Computed values

[r²SCAN] (112̄4)-oriented Ni₂SrGe surface in No. 194, non-spin-polarized: E_surf = 1.2 J m⁻²
[r²SCAN+rVV10] (1 0 3)-oriented Ga₂MgTe₄ surface in No. 82: E_surf = 0.5 J m⁻²
[r²SCAN] (011̄1)-oriented AlFe₂Dy surface in No. 164: E_surf = 1.6 J m⁻²
[r²SCAN] LuAP (AlLuO₃), (1 0 0) surface: E_surf = 1.8 J m⁻²
[r²SCAN+rVV10] (0 0 1)-oriented BiSnGa surface in No. 107: E_surf = 0.4 J m⁻²
[r²SCAN] (1 0 1)-oriented Co₂FeB surface in No. 62: E_surf = 2.7 J m⁻²
[r²SCAN] (1 0 0)-oriented Ba₂GeTe₄ surface in No. 40: E_surf = 0.4 J m⁻²
[r²SCAN] (0 4 1)-oriented ReBiO₄ surface in No. 63: E_surf = 1.1 J m⁻²
[r²SCAN] Ti6Rh7Al16 in Fm-3m, (110) surface: E_surf = 1.9 J m⁻²
[r²SCAN] (011̄8)-oriented In₂MgLi₅ surface in No. 166: E_surf = 0.7 J m⁻²
[r²SCAN] (1 1 0)-oriented CdSiP₂ chalcopyrite surface: E_surf = 0.8 J m⁻²
[r²SCAN] Cu2GeSeS2 in Imm2, (112) surface: E_surf = 0.5 J m⁻²
[r²SCAN] (2 1 1)-oriented Ta₄Ba₃O₁₂ surface in No. 229: E_surf = 1.4 J m⁻²
[r²SCAN] GaTi4N3 in P63/mmc, (10-12) surface: E_surf = 2.1 J m⁻²
[r²SCAN] (0 0 1)-oriented Ga₃Zn₂Mg₃ surface in No. 47: E_surf = 0.8 J m⁻²
[r²SCAN+rVV10] (1 0 1̄)-oriented CuSrSbOSe₂ surface in No. 11: E_surf = 0.5 J m⁻²
[r²SCAN] (0 0 1)-oriented ordered Au₂Se₂.₅S₀.₅ surface in No. 59: E_surf = 0.0 J m⁻²
[r²SCAN] (2 0 1)-oriented Nb₄TaBa₂O₉ surface in No. 123: E_surf = 1.4 J m⁻²
[r²SCAN] KEr4Ge4 in Pnma, (110) surface: E_surf = 0.7 J m⁻²
[r²SCAN+rVV10] In3Sn10Bi3 in P-62m, (0001) surface (remark: perhaps lowered by a distortion): E_surf = 0.4 J m⁻²
[r²SCAN] (202̄1)-oriented Al₃LuC₃ surface in No. 194 (remark: may be polar): E_surf = 2.1 J m⁻²
[r²SCAN] Ti3CN2 in Immm, (105) surface: E_surf = 1.9 J m⁻²
[r²SCAN] (1 0 2)-oriented AlZn₂LiSe₄ surface in No. 121: E_surf = 0.5 J m⁻²
[r²SCAN] (1 0 0)-oriented Nb₂BaRb₂O₇ surface in No. 42: E_surf = 0.2 J m⁻²